Computed values

Compound & Case & Functional & Remark & Result \\
\hline
cyclo-[CH$_{2}$CH$_{2}$CHCHCH] on Si-terminated NiSi$_{2}$(111) & - & r2SCAN+rVV10//rev-vdW-DF2 & the same calculation in rev-vdW-DF2 missed its lab check & ΔE$_{f}$ [CH$_{4}$(g)/H$_{2}$(g) reference] 4.60 eV \\
CCHCHCHCCHC on the (111) surface of nickel & - & RPBE//rev-vdW-DF2 & the same calculation in rev-vdW-DF2 missed its lab check & ΔE$_{f}$ [CH$_{4}$(g)/H$_{2}$(g) reference] 10.54 eV \\
interstitial O$_{2}$ in an amorphous In–Ga–Zn oxide with atomic ratio In:Ga:Zn = 4:2:3 & at a site beside a void where it rests at charge 0 as a triplet O2 molecule, with O bonded to no metal, and O bonded to no metal, Fermi level at the conduction band minimum, against O2 gas & HISS & a learned potential made the glass; not checked against measurements, and a related check on crystals missed; without dispersion; one site in one model & energy required to form the defect in charge state 0 1.00 eV; energy required to form the defect in charge state -1 -0.64 eV; energy required to form the defect in charge state -2 -1.56 eV \\
F on O's site in amorphous Ga2O3 & at an O site originally bonded to Ga at 1.82 Å, Ga at 1.84 Å, Ga at 1.89 Å, Fermi level at the conduction band minimum, against ½F2 and ½O2 & HSE06 hybrid DFT & a learned potential made the glass; not checked against measurements; one site in one model & energy required to form the defect in charge state +1 0.70 eV \\
CH$_{2}$CHCHCH$_{2}$O on the (10$\bar{1}$1) surface of ruthenium & - & r2SCAN+rVV10//rev-vdW-DF2 & the same calculation in rev-vdW-DF2 missed its lab check & ΔE$_{f}$ (vs. CH$_{4}$(g), H$_{2}$O(g), H$_{2}$(g)) 2.30 eV \\
CH3N(CH2)NH2 adsorbed on Rh(111) & - & r2SCAN+rVV10//rev-vdW-DF2 & the same calculation in rev-vdW-DF2 missed its lab check; the slab's lower magnetic state isn't used & ΔE$_{f}$ (vs. CH$_{4}$(g), NH$_{3}$(g), H$_{2}$(g)) 2.05 eV \\
interstitial N$_{2}$ in an amorphous In–Ga–Zn oxide with atomic ratio In:Ga:Zn = 1:2:1 & at a site beside a void where it rests at charge 0 as an N2 molecule, with N bonded to no metal, and N bonded to no metal, Fermi level at the conduction band minimum, against N2 gas & HSE06 hybrid DFT & a learned potential made the glass; not checked against measurements; without dispersion; one site in one model & energy required to form the defect in charge state 0 1.06 eV \\
nitrogen incorporated in place of oxygen in an amorphous InGaZnO$_{4}$ network quenched at 3 kelvin per picosecond & at an O site originally bonded to Zn at 1.97 Å, In at 2.10 Å, In at 2.27 Å, In at 2.45 Å, Fermi level at the conduction band minimum, against ½N2 and ½O2 & HSE06 hybrid DFT & a learned potential made the glass; not checked against measurements, and a related check on crystals missed; one site in one model & energy required to form the defect in charge state +1 5.49 eV; energy required to form the defect in charge state -1 3.87 eV \\
CH$_{3}$CCHCCH$_{3}$/CoSi$_{2}$(110) with mixed Co/Si termination & - & r2SCAN+rVV10//rev-vdW-DF2 & the same calculation in rev-vdW-DF2 missed its lab check & ΔE$_{f}$ [CH$_{4}$(g)/H$_{2}$(g) reference] 3.66 eV \\
interstitial F in amorphous In-Zn oxide (In:Zn = 1:3) & at a site where it rests at charge -1 as a fluoride ion, with F bonded to Zn at 1.96 Å, Zn at 2.05 Å, Fermi level at the conduction band minimum, against ½F2 & HSE06 (relaxed in HSE06) & a learned potential made the glass; not checked against measurements; one site in one model & energy required to form the defect in charge state -1 -2.63 eV \\
oxygen interstitial defect in amorphous In-Ga-Zn oxide of metal composition In:Ga:Zn = 1:1:4 & at a site where it rests at charge 0 as a peroxide ion, with O bonded to Zn at 2.00 Å, In at 2.23 Å, and O bonded to Zn at 1.97 Å, Zn at 1.98 Å, Fermi level at the conduction band minimum, against ½O2 & DD-PBE0 & a learned potential made the glass; not checked against measurements, and a related check on crystals missed; one site in one model & energy required to form the defect in charge state 0 0.74 eV \\
Ir(cod) adsorbed on Si-terminated IrSi(011) (axes b < a < c) & cod: 1,5-cyclooctadiene & RPBE//rev-vdW-DF2 & the same calculation in rev-vdW-DF2 missed its lab check & E$_{form}$ (ref. Ir(s), CH$_{4}$(g), H$_{2}$(g)) 8.54 eV \\
Mo(CO) on the (110) surface of molybdenum & - & rev-vdW-DF2 & this method missed its lab check & energy of formation from Mo(s), CH$_{4}$(g), H$_{2}$O(g) and H$_{2}$(g) 1.69 eV \\
near-interfacial H_i defect in an a-HfO$_{2}$/a-In$_{3}$GaZn$_{2}$O$_{8}$ stack & 6.3 Å into the amorphous In3GaZn2O8 from interface 1, bonded to 1 O at charge +1, bonded to 2 In at charge -1, Fermi level at the VBM of amorphous In3GaZn2O8, against H2 molecules & HSE06 hybrid DFT & one site in one model; not checked against measurements & formation energy of the +1 charge state -2.86 eV; formation energy of the 0 charge state 2.31 eV \\
interstitial Cl in amorphous In-Ga-Zn oxide (In:Ga:Zn = 1:3:2) & at a site where it rests at charge -1 as a chloride ion, with Cl bonded to Ga at 2.52 Å, Ga at 2.59 Å, Zn at 2.67 Å, Fermi level at the conduction band minimum, against ½Cl2 & DD-PBE0 & a learned potential made the glass; not checked against measurements; one site in one model & energy required to form the defect in charge state -1 -1.41 eV \\
interstitial H near the interfaces of ZrO$_{2}$ over SiO$_{2}$ on Si(001) & 6.5 Å into the Si from interface 1, the upper (001) face of Si against SiO2, bonded to 2 Si at charge +1, bonded to 1 Si at charge -1, Fermi level at the VBM of Si, against H2 molecules & r2SCAN meta-GGA & one site in one model; not checked against measurements & formation energy of the 0 charge state 1.62 eV; formation energy of the -1 charge state 2.15 eV \\
CHCHCHCHCH on the (111) surface of copper & - & rev-vdW-DF2 & this method missed its lab check & ΔE$_{f}$ [CH$_{4}$(g)/H$_{2}$(g) reference] 6.70 eV \\
SiN/NiAl(110) with mixed Al/Ni termination & - & optB88-vdW//rev-vdW-DF2 & the same calculation in rev-vdW-DF2 missed its lab check & ΔE$_{f}$ (vs. NH$_{3}$(g), SiH$_{4}$(g), H$_{2}$(g)) 0.03 eV \\
SiClF/NiSi(111) with mixed Ni/Si termination & - & rev-vdW-DF2 & this method missed its lab check; some starts fell apart, so it may be short-lived & formation energy relative to HF(g), SiH$_{4}$(g), HCl(g) and H$_{2}$(g) -2.88 eV \\
OSiO on the (211) surface of iridium & - & r2SCAN+rVV10//rev-vdW-DF2 & the same calculation in rev-vdW-DF2 missed its lab check & ΔE$_{f}$ (vs. H$_{2}$O(g), SiH$_{4}$(g), H$_{2}$(g)) -3.07 eV \\
B2 adsorbed on Al-terminated Al3Ta(110) & - & r2SCAN+rVV10//rev-vdW-DF2 & the same calculation in rev-vdW-DF2 missed its lab check & ΔE$_{f}$ [BH$_{3}$(g)/H$_{2}$(g) reference] -0.49 eV \\
cyclo[CH(SiI)CHCHCHCH] adsorbed on Si-terminated MnP-type RhSi(011) (axes b < a < c) & - & r2SCAN+rVV10//rev-vdW-DF2 & the same calculation in rev-vdW-DF2 missed its lab check & formation energy relative to HI(g), SiH$_{4}$(g), CH$_{4}$(g) and H$_{2}$(g) 3.26 eV \\
N dopant at the O site of amorphous In-Zn-O with cation ratio In:Zn = 1:1 & at an O site originally bonded to In at 2.08 Å, In at 2.12 Å, In at 2.15 Å, Fermi level at the conduction band minimum, against ½N2 and ½O2 & DD-PBE0 & a learned potential made the glass; not checked against measurements, and a related check on crystals missed; a single hole may be bound too weakly; one site in one model; may include the glass's own relaxation & energy required to form the defect in charge state 0 4.47 eV \\
O vacancy near the Al$_{2}$O$_{3}$/4H-SiC(0001) interface & 0.8 Å into the amorphous Al2O3 from interface 1, the Si face, (0001), of 4H-SiC against Al2O3, at a site bonded to 1 Al + 1 Si, Fermi level at the VBM of 4H-SiC, against O2 molecules & r2SCAN meta-GGA & one site in one model; includes a wider rearrangement of the stack; not checked against measurements & formation energy of the 0 charge state 5.77 eV \\
CHCHC on Ru/Si-terminated RuSi(110) (CsCl prototype) & - & optB88-vdW//rev-vdW-DF2 & the same calculation in rev-vdW-DF2 missed its lab check & ΔE$_{f}$ [CH$_{4}$(g)/H$_{2}$(g) reference] 3.79 eV \\
F dopant at the O site of amorphous In-Ga-O with cation ratio In:Ga = 1:2 & at an O site originally bonded to Ga at 1.93 Å, Ga at 1.95 Å, Ga at 1.97 Å, In at 2.15 Å, Fermi level at the conduction band minimum, against ½F2 and ½O2 & HISS & a learned potential made the glass; not checked against measurements; one site in one model; may include the glass's own relaxation; the ion has left its site, so it's more like an interstitial near a neutral vacancy & energy required to form the defect in charge state -1 0.22 eV \\
Co(CH$_{3}$NC(CH$_{3}$)NCH$_{2}$) surface species on the (0001) facet of Co & - & r2SCAN+rVV10//rev-vdW-DF2 & the same calculation in rev-vdW-DF2 missed its lab check & energy of formation from Co(s), CH$_{4}$(g), NH$_{3}$(g) and H$_{2}$(g) 4.77 eV \\
F dopant at the O site of amorphous In-Ga-O with cation ratio In:Ga = 3:1 & mean over sites, Fermi level at the conduction band minimum, against ½F2 and ½O2 & HISS & a learned potential made the glass; not checked against measurements; some sites trap no further electrons; some of its traps are shallow in r2SCAN, and may ionise in a larger cell & energy required to form the defect in charge state -1 1.38 eV \\
O vacancy holding one H in amorphous In-Ga oxide (In:Ga = 1:1) & mean over sites, Fermi level at the conduction band minimum, against ½O2 and ½H2 & DD-PBE0 & a learned potential made the glass; not checked against measurements & energy required to form the defect in charge state +1 3.67 eV \\
Cl_O defect in a-In-Ga-Zn-O with a cation ratio of In:Ga:Zn = 3:2:1 & at an O site originally bonded to Zn at 2.01 Å, In at 2.04 Å, In at 2.10 Å, Fermi level at the conduction band minimum, against ½Cl2 and ½O2 & HISS & a learned potential made the glass; not checked against measurements; one site in one model & energy required to form the defect in charge state +1 1.36 eV \\
adsorbed CCHCHC on Al-terminated θ-CuAl$_{2}$(001) & - & RPBE//rev-vdW-DF2 & the same calculation in rev-vdW-DF2 missed its lab check & ΔE$_{f}$ [CH$_{4}$(g)/H$_{2}$(g) reference] 6.36 eV \\
SiH$_{2}$Br on the Si-terminated (111) surface of C54-phase TiSi$_{2}$ & - & rev-vdW-DF2 & this method missed its lab check & ΔE$_{f}$ (vs. SiH$_{4}$(g), HBr(g), H$_{2}$(g)) -1.43 eV \\